Simulation summary

Fd3̄m Gd₂Sn₂O₇ (110) on top of Pnma GdGaO₃ (100); r2SCAN+rVV10 with HSE06 band edges (remark: 4f levels left out); valence-band edge of Gd₂Sn₂O₇ above that of GdGaO₃: 0.140 eV; conduction-band edge of Gd₂Sn₂O₇ above that of GdGaO₃: -1.13 eV
P3̄m1 ThCu₂P₂ (101̄1) on top of P6₃/mmc MoTe₂ (0001), lattice match 2; r2SCAN+rVV10 with HSE06 band edges; valence-band edge of ThCu₂P₂ above that of MoTe₂: 0.918 eV; conduction-band edge of ThCu₂P₂ above that of MoTe₂: 0.0588 eV
R3̄c Al₂O₃ (0001) on top of P3̄m1 CaCd₂Sb₂ (0001); r2SCAN+rVV10 with HSE06 band edges; valence-band edge of Al₂O₃ above that of CaCd₂Sb₂: -3.61 eV; conduction-band edge of Al₂O₃ above that of CaCd₂Sb₂: 4.01 eV
R-3m RbDyO2(10-14) on I-42d CuGaSe2(101); r2SCAN+rVV10 with HSE06 band edges (remark: 4f levels left out); valence-band edge of RbDyO₂ above that of CuGaSe₂: -1.03 eV; conduction-band edge of RbDyO₂ above that of CuGaSe₂: 2.65 eV
I-4 ZnIn2Te4(100) on F-43m ZnTe(110); r2SCAN+rVV10 with HSE06 band edges; valence-band edge of ZnIn₂Te₄ above that of ZnTe: 0.0808 eV; conduction-band edge of ZnIn₂Te₄ above that of ZnTe: -0.507 eV
R-3m CuGaO2(11-20) on P63mc BeO(10-10); r2SCAN+rVV10 with HSE06 band edges; valence-band edge of CuGaO₂ above that of BeO: 3.13 eV; conduction-band edge of CuGaO₂ above that of BeO: -4.03 eV
P63/mmc MoSe2(0001) on Fm-3m K2O(111); r2SCAN+rVV10 with HSE06 band edges; valence-band edge of MoSe₂ above that of K₂O: -0.380 eV; conduction-band edge of MoSe₂ above that of K₂O: -2.19 eV
Cmcm InI(001) on I4122 CdAs2(100), fit 2; r2SCAN+rVV10 with HSE06 band edges; valence-band edge of InI above that of CdAs₂: -0.101 eV; conduction-band edge of InI above that of CdAs₂: 0.406 eV
P-3m1 HfS2(0001) on P42/nmc HfO2(101); r2SCAN+rVV10 with HSE06 band edges; valence-band edge of HfS₂ above that of HfO₂: 0.834 eV; conduction-band edge of HfS₂ above that of HfO₂: -3.62 eV
Pm3̄m K₃OI (100) on top of Pnma BaCO₃ (101); r2SCAN+rVV10 with HSE06 band edges; valence-band edge of K₃OI above that of BaCO₃: 2.32 eV; conduction-band edge of K₃OI above that of BaCO₃: -1.59 eV
P6₃mc AlN (112̄0) on top of R3̄c Cr₂O₃ (011̄2); r2SCAN+rVV10 with HSE06 band edges; valence-band edge of AlN above that of Cr₂O₃: 0.0195 eV; conduction-band edge of AlN above that of Cr₂O₃: 1.12 eV
P-3m1 SrMg2Sb2(0001) on P21/c ZrO2(110); r2SCAN+rVV10 with HSE06 band edges; valence-band edge of SrMg₂Sb₂ above that of ZrO₂: 3.87 eV; conduction-band edge of SrMg₂Sb₂ above that of ZrO₂: -0.0415 eV